Task: estimate the DFT-PBEsol result for w-BN (P63mc).
Answer: elastic stiffness constant C44 332.8 GPa, highest Γ-point phonon frequency of the simulation cell 1144 cm⁻¹, Poisson's ratio (Voigt–Reuss–Hill average) 0.123, polycrystalline P-wave velocity 16.09 km s⁻¹, transverse sound velocity v_t of the polycrystalline aggregate 10.55 km s⁻¹ and Debye temperature Θ_D from the average sound velocity 1905 K
As measured, it has a longitudinal speed of sound of 16000 m/s (wurtzite, orientational average, inelastic X-ray scattering), a transverse speed of sound of 11450 m/s, or 11.45 km/s (wurtzite, orientational average, inelastic X-ray scattering) and a Debye temperature of 1400 K (wurtzite, 300 K). As measured, BN (cubic, F-43m) has a Poisson's ratio of 0.12.

Q: What does DFT-r2SCAN give for C11b Ti2Pd (remark: without LO-TO splitting)?
A: The highest-frequency Γ mode without LO–TO splitting is 319 cm⁻¹.

Task: estimate the DFT-PBEsol result for CsMgZnBO3Br2 (R3, No. 146).
Answer: modulus of rigidity (Hill average) 11.98 GPa, isotropic Young's modulus in the Voigt–Reuss–Hill (VRH) scheme 32.17 GPa, elastic stiffness constant C11 79.26 GPa, elastic stiffness constant C12 32.87 GPa and elastic stiffness constant C13 20.81 GPa

Q: What does DFT-HSE06 give for BeZn2Te3 (P3m1, No. 156) (1 GPa)?
A: The ΔV/V_0 is -1.859 %.